DFT results

compound, symmetry, case, method, remark, result
metathesis reaction ZrF4 + AlH3 → ZrHF3 + AlH2F in the gas phase, -, -, PW6B95-D3(BJ)//ωB97X-D3(BJ), not checked against measurements, heat of reaction ΔH at 298 K 32.0 kJ/mol
cyclo[CH2CH2CH2CH2CH2CH] adsorbed on Si-terminated C54-TiSi2(111), -, -, rev-vdW-DF2, -, net charge of the adsorbed species by Bader analysis -0.63 e; adsorption-induced work function shift Δφ for a surface area of 1.36 nm² per adsorbate -0.41 eV; highest harmonic wavenumber of the adsorbate 2969 cm⁻¹
gas-phase dissociative electron attachment e⁻ + Nb(NtBu)(OH)2 → Nb(OH)2 + NtBu⁻, -, -, r2SCAN-D4//ωB97X-D3(BJ), not checked against measurements, thermodynamic threshold energy at 0 K 4.79 eV
an O vacancy near the interface of Al2O3 on Al0.25Ga0.75N(0001), -, "1.1 Å into the amorphous Al2O3 from interface 1, the Ga face, (0001), of Al0.25Ga0.75N against Al2O3, total charge +1, reaction: H in the O vacancy → the vacancy + H on a nearby anion", HSE06, one path at one site in one model; not checked against measurements, forward reaction barrier 2.29 eV
isolated Cu adatom on W(110) under 3% biaxial tensile strain, -, -, r2SCAN+rVV10, -, minimum adatom–W distance in the ground-state adsorption geometry 2.48 Å; elevation above the unadsorbed surface's outermost atom at the energetically lowest site 1.80 Å; net Bader charge at the lowest-energy adsorption site -0.28 e; size of the adatom's Hirshfeld spin moment at its lowest-energy binding site 0.00 μB
the reaction SiHN(C(CH3)(NCH3))(CH3)* → SiN(C(CH3)(NCH3))(CH3)* + H* on Si-terminated MnP-type RhSi(011) (axes b < a < c), -, -, rev-vdW-DF2, this method missed its lab check, Ea from the adsorbed reactant 0.36 eV
β-ZrF4(100), -, "reaction Zr(hfac)3* + F* + Hhfac(g) → Zr(hfac)4* + HF(g) at a top Zr atom (originally bonded to 6 F), 1.54 nm² cell", ωB97M-V//r2SCAN+rVV10, not checked against measurements; a state may be metastable; crowded by its periodic images, reaction energy of ligand uptake 1.21 eV
gas-phase reaction Zr(CH2SiMe3)(NMe2)3 → Zr(NMe2)3 + CH2SiMe3, -, -, a collision-limit estimate on CCSD(T)//PBE0-D3(BJ), not checked against measurements, "upper-bound log10 k(p→∞) at 200 °C, with k in s⁻¹ -15.2; upper-bound log10 k(p→∞) at 300 °C, with k in s⁻¹ -8.9; upper-bound log10 k(p→∞) at 400 °C, with k in s⁻¹ -4.5"
a-InGaZnO (In:Ga:Zn = 2:3:1) with one O atom replaced by N, -, "at an O site originally bonded to Ga at 1.91 Å, Zn at 1.95 Å, Zn at 1.98 Å, In at 2.20 Å", DD-PBE0, "a learned potential made the glass; not checked against measurements, and a related check on crystals missed; one site in one model; includes a lasting rearrangement of the glass", (−/+) level's depth below the conduction band minimum 1.56 eV; (−/+) level relative to the valence band maximum 2.19 eV
the aqueous cleavage of the Si-N bond of Si(NH2)3-NHSi(CH3)3 (a cluster model of SiCN) by water (helped by H3PO4), -, "3 further explicit waters, etchant at 1 mol/L, associative path", ωB97M-V/C-PCM//B3LYP-D4, this method missed its lab check, ΔGPC relative to isolated reactants (T = 25 °C) -101.0 kJ/mol
amorphous InGaZnO4 with a low mass density of 5.53 g cm⁻³, -, "O atom (neighbours Zn at 1.90 Å (which has 4 O), In at 2.09 Å (5 O), In at 2.10 Å (6 O); 2.92 Å from the defect) at an O vacancy (charge +1; the missing O was bonded to 2 In and 1 Zn; nearest metals In at 2.1 Å, In at 2.1 Å, Zn at 2.7 Å, Zn at 3.6 Å and Zn at 3.7 Å)", LAK on r2SCAN geometries, not checked against measurements; a learned potential made the glass; it may ionize in a larger cell; this form is never the stable one in HSE06, ¹⁷O Fermi contact term -60.8 MHz; oxygen-17 principal hyperfine parameter A of smallest magnitude -54.0 MHz; ¹⁷O HFC tensor principal value of intermediate magnitude -54.6 MHz; ¹⁷O hyperfine principal value (largest in magnitude) -73.7 MHz
Ru(EtCp)2 adsorbed on bare α-Al2O3(0001), -, "coverage 0.73 per nm², intact", r2SCAN+rVV10, -, "energy cost of deforming the surface to its adsorbed geometry 0.75 eV; energy cost of distorting the adsorbate from its free geometry to its adsorbed geometry 0.39 eV; interaction energy (E_int) of the distorted fragments, adsorbate and surface -2.89 eV; non-local dispersion part of the adsorption energy -0.81 eV"
gas-phase fragmentation of the WBr2⁻ anion to Br⁻ and neutral WBr, -, -, ωB97M-V//ωB97X-D3(BJ), not checked against measurements; a ground state's spin is unsure, D(0 K) 2.62 eV
Si3Ge (P-4m2) with Sb on 2.08% of the Si sites (7.5×10²⁰ cm⁻³), -, "ordered alloy, periodic array of neutral dopants, site beside 2 Si and 2 Ge, at the undoped r2SCAN lattice, site symmetry mm2, no spin-orbit coupling", HSE06 on r2SCAN geometries, "this method missed its lab check; another form is close in energy, and other methods may prefer it", calculated change in the gap between the host-like VBM and CBM on doping -0.046 eV
adsorbed Al(CH3)2Br on Al-terminated Al3Ti(110), -, -, detailed balance with unit sticking on r2SCAN+rVV10//rev-vdW-DF2, "the same calculation in rev-vdW-DF2 missed its lab check on binding energies; an adsorbate has partly split; some starts fell apart, so it may be short-lived", log10(k_des/s⁻¹) at 200 °C 5.0; log10(k_des/s⁻¹) at 300 °C 7.1; log10(k_des/s⁻¹) at 400 °C 8.6
gaseous c-C4F6⁻, -, "doublet, anion of: hexafluorocyclobutene", ωB97X-D3(BJ), -, lowest Hirshfeld partial charge on any F atom -0.15 e; most positive Hirshfeld charge on a single F atom -0.12 e; lowest Hirshfeld partial charge on any C atom -0.15 e; most positive Hirshfeld charge on a single C atom 0.06 e; minimum Hirshfeld atomic spin population ρs(F) 0.00; max. Hirshfeld spin on any one F atom 0.07
amorphous HfO2 surface bearing 6.7 OH groups per nm², -, "reaction [C2H3O2]* + Hf(MeCp)2Me(OMe) → Me* + [C2H3O2]Hf(MeCp)2(OMe)* (Hf(MeCp)2Me(OMe) = methoxo(methyl)bis(methylcyclopentadienyl)hafnium) at a full inhibitor layer of acetic acid (bound by AcOH + OH* → C2H3O2* + H2O; 6.7 per nm²), 1.19 nm² cell, gas at 10 Pa", transition-state theory on rev-vdW-DF2//r2SCAN+rVV10, not checked against measurements; one patch of a glass that a learned potential made; other bonds change too; with estimated vibrations, "Arrhenius Ea of the reaction from the adsorbed state at 250 °C 2.00 eV; log10 of the forward rate constant from the adsorbed state (s⁻¹) at 250 °C -8.4; log10 of the rate constant of the reverse reaction in s⁻¹ at 250 °C 10.9; log10 of the forward rate per site in s⁻¹ at 250 °C, ignoring the reverse reaction -16.7"
Ru(0001) with one hcp-bound O atom per four top-layer Ru atoms (2×2 periodicity), -, "O atom (in O2; bonded to O, and to 2 Ru of the surface) of reacted O3 (split into O (on Ru) and O2 (on Ru)), coverage 0.99 per nm²", r2SCAN ΔSCF on r2SCAN+rVV10 geometries, other products may be lower, "binding energy of the O 1s photoemission line (zero at the Fermi level, calibrated using one measured line) 531.17 eV"
clean Si(001)-(2×1) with its surface layer replaced by Ge, -, "reaction Al (adatom) + Ge (top layer) → Al (top layer) + Ge (adatom) (an adatom's exchange into the top layer), 2.36 nm² cell", HSE06-D3(BJ)//r2SCAN+rVV10, not checked against measurements, reaction energy (ΔE_rxn) 0.12 eV
amorphous Ta2O5 surface bearing 4.7 OH groups per nm², -, "reaction [C2H5O]* + MoCl5 → Cl* + [C2H5O]MoCl4 at a full inhibitor layer of ethanol (bound by EtOH + OH* → C2H5O* + H2O; 4.7 per nm²), 1.27 nm² cell", rev-vdW-DF2//r2SCAN+rVV10, "not checked against measurements; a higher saddle may lie on the way; from a constrained structure, not a true saddle; one patch of a glass that a learned potential made; the products lie above the transition state; the slab has a lower form; the top may be a constrained point on the way into the layer", ΔE‡ relative to the separated reactants -0.29 eV
Mo, Im-3m, "Al-N pair (Al on Mo's site and interstitial N), 108-site supercell", PBEsol on rescaled r2SCAN geometries, "not checked against measurements; the interaction reaches far, so further shells and periodic images may matter; only an order of magnitude, with no vibrational entropy", "log₁₀ K_pair at 100 °C (dilute-limit equilibrium ratio of pair concentration to the product of isolated-solute concentrations, all per host atom) 9.0; log₁₀ K_pair at 400 °C (dilute-limit equilibrium ratio of pair concentration to the product of isolated-solute concentrations, all per host atom) 5.1"
step in which adsorbed RhCl(PF3)2 and adsorbed H react to give adsorbed Rh(PF3)2 and adsorbed HCl on Al/Rh-terminated RhAl(110), -, -, harmonic transition-state theory on optB88-vdW//rev-vdW-DF2, "the same calculation in rev-vdW-DF2 missed its lab check on barriers; only an estimate, as no saddle converged", log10 of the forward rate constant in site⁻¹ s⁻¹ at 200 °C and unit coverages 7.9; log10 of the forward rate constant in site⁻¹ s⁻¹ at 300 °C and unit coverages 9.0; log10 of the forward rate constant in site⁻¹ s⁻¹ at 400 °C and unit coverages 9.7; base-10 logarithm of the per-site reverse rate constant in s⁻¹ at 300 °C and unit coverages 12.9
formation of S⁺ and SbS by cleavage of the rearranged molecular ion SbS2⁺ in the gas phase, -, -, ωB97M-V//ωB97X-D3(BJ), not checked against measurements, D(0 K) 5.45 eV
production of NH2⁻ plus H2NS by dissociative attachment of a free electron to vapor-phase S(NH2)2, -, -, r2SCAN-D4//ωB97X-D3(BJ), not checked against measurements, thermodynamic threshold energy at 0 K 1.80 eV
gaseous CrCl3, -, name: chromium trichloride, B2GP-PLYP-D3(BJ)//ωB97X-D3(BJ), not checked against measurements; spin-contaminated, adiabatic ionization energy 9.86 eV
amorphous Si3N4 with 4.3 NH2 and 4.3 NH per nm², -, "reaction Ru(tmm)(CO)3 → Ru(tmm)(CO)2* + CO (Ru(tmm)(CO)3 = tricarbonyl(trimethylenemethane)ruthenium) at a full inhibitor layer of butylamine (bound by BuNH2 → C4H11N*; 1.7 per nm²), 1.16 nm² cell, gas at 10 Pa", transition-state theory on r2SCAN+rVV10, not checked against measurements; an unconfirmed saddle; its edge-sharing tetrahedra may be unusually reactive; one patch of a glass that a learned potential made; the reference layer relaxed to a lower form; the slab has a lower form; with estimated vibrations, "lg(A/s⁻¹) for the forward reaction of the adsorbed reactant, T = 250 °C 13.5; log10 of the forward rate constant from the adsorbed state (s⁻¹) at 250 °C -4.4"
gaseous SnF4(NH3), -, -, PBE0-D3(BJ), -, "min. d(Sn-F) (central atom–ligand) 1.895 Å; longest Sn–F distance from central atom to ligand 1.912 Å; d(Sn-N), centre to ligand 2.257 Å; intrinsic atomic orbital charge on the central Sn 2.14 e; atoms-in-molecules (AIM) charge of the central Sn atom 2.71 e"
WSi2, I4/mmm, "(112) surface, outer planes as cut: Si/Si/W/Si at depths of 0.0/0.7/1.3/2.0 Å, axes: 3.2 × 3.2 × 7.9 Å", RPBE//rev-vdW-DF2, not checked against measurements, surface energy σ (at mid-range chemical potentials) 1.86 J/m2
a-C:H with 36 at.% H (modeled as C96H54), -, "one H2O molecule, at one cell's bottleneck, in a ring of 17 C atoms, centred 1.56 Å from the nearest atom of the undisturbed glass, closest contact O to H 1.92 Å", transition-state theory on r2SCAN+rVV10, "not checked against measurements; the glass is a bond-switching model; may hold only below about 10^3 Pa; for the intact gas, which may also react with the glass; uncertain by an order of magnitude or more; a real film may be far more permeable", "log₁₀ gas permeability in mol·m/(m²·s·Pa), that cell, dilute limit, 25 °C -34.4"
polar orthorhombic (Pca21) HfO2 with Sr on 3.12% of the cation sites and compensating vacancies on 1.56% of the O sites, -, "(111) film at -2% biaxial strain, one quasi-random Hf31SrO63 cell, uniform polarization reversal with the polar and spacer layers swapping roles", PBEsol, not checked against measurements, "switching barrier Eb 59.5 meV per formula unit; end-point energy difference of the switching path (final minus initial) at fixed dopant arrangement 32.2 meV per formula unit; spontaneous polarisation along c, taken as half the switched charge 52.4 μC/cm2"
bare copper(111), -, "tricarbonyl(2,3-dimethylbutadiene)ruthenium adsorbed on a full inhibitor layer of aniline (bound by aniline → C6H6N* + ½ H2; 5.4 per nm²), 1.48 nm² cell", optB88-vdW//r2SCAN+rVV10, not checked against measurements, "molecular adsorption energy, E(surface + molecule) − E(surface) − E(molecule) -0.63 eV"
dissociation of adsorbed SiH3F into SiH2F* and H* on Si-terminated Mo3Si(110), -, -, optB88-vdW//rev-vdW-DF2, the same calculation in rev-vdW-DF2 missed its lab check; no saddle was found on the path; the top lies below the separated reactants or products, "forward barrier on the proposed reaction coordinate, measured from the adsorbed reactant 0.21 eV; apparent barrier along the proposed path, referenced to the gas-phase reactant -1.22 eV"